| Formula | Symmetry | Theory | Magnetic moment per atom [μB per atom] |
|---|---|---|---|
| Si3As4S12 | #195 | DFT (r2SCAN) | 0.00 |
| Ba5Nb2O9(O2) | C2/m | DFT (r2SCAN) | 0.00 |
| GdCdAlTiO6 | P-1 | r2SCAN+U | 0.00 |
| K2CrI4 | #139 | DFT (r2SCAN) | 0.00 |
| La13Mn2Ag4 | #71 | DFT (r2SCAN) | 0.00 |
| Cs2RbCl3 | #71 | r2SCAN+rVV10 | 0.00 |
| Mg2VO4 | Imma | DFT (r2SCAN) | 0.00 |
| Ni4Ga5 | C2/m | DFT (PBE) | 0.00 |